{"compound": "cubic KBaGdWO6", "space_group": "#216", "system": "(100) face", "method": "r2SCAN meta-GGA", "ionization potential [eV]": 4.3}